Calculated properties

Rb2WO4 (C2/m) was studied in HSE06, where its calculated band gap Eg equals 6.18 eV. Within HSE06, CrCl2 (Pnnm) is found to have a calculated band gap Eg of 3.50 eV. MoP2 (C2/m) was studied in PBEsol, where its mean linear thermal expansion coefficient at 300 K (full QHA, PBEsol) equals 6.5 10⁻⁶/K and its PBEsol percentage of the other modes' thermal expansion cancelled at 300 K by phonons that stiffen on expansion equals 0.0 %. Within r2SCAN, Y2Al (Pnma) is found to have a calculated density of 4.24 g/cm³, a decomposition energy ΔEd (compound minus competing phases) of -2 meV/atom, a cohesive energy of the solid of 4.28 eV/atom and a N(EF) of 0.78 per eV per atom. When it is measured, the density is 4.344 g/cm³ (X-ray density). CaIr2P2 (P3_221) was studied in HSE06, where its calculated lowest direct bandgap equals 0.72 eV. SrSnBi2 (P4/mmm) was studied in r2SCAN+rVV10, where its flat-surface solar absorptance equals 21 %, its −Re(ε)/Im(ε) at a wavelength of 633 nm equals 1.31, its reflectivity at 633 nm equals 78 %, its visible light transmittance of a film 10 nm thick equals 25 %, its difference in reflectivity between polarization directions at a wavelength of 633 nm equals 1 points and its principal plasma energy ratio ħω_p,mid/ħω_p,max equals 1. YNiSi3 (Cmmm) was studied in r2SCAN, where its calculated density equals 4.74 g/cm³, its decomposition energy ΔEd (compound minus competing phases) equals -12 meV/atom, its cohesive energy of the solid equals 5.26 eV/atom and its N(EF) equals 0.24 per eV per atom. Within r2SCAN, Ra2RhH4 (I4/mmm) is found to have a ρ(300 K) for 8 nm × 8 nm wire from r2SCAN of 34.7 micro-ohm cm. K2Pb2Se3 (R3) was studied in PBEsol, on the structure from r2SCAN, where its optical dielectric constant ε∞ (PBEsol) equals 7.54. Within r2SCAN, Ga5GeP3S (C222_1) is found to have a calculated density of 4.33 g/cm³, a decomposition energy ΔEd (compound minus competing phases) of 12 meV/atom and a cohesive energy of the solid of 3.58 eV/atom. TlC4N3 (P-1) was studied in DD-r2SCANH with spin-orbit coupling, where its energy by which the lowest direct gap exceeds the band gap with the DD-r2SCANH functional equals 0.07 eV. Within GLLB-SC, γ-CsSnBr3 is found to have a calculated offset of the lowest direct bandgap above the fundamental bandgap with the GLLB-SC functional of 0.00 eV.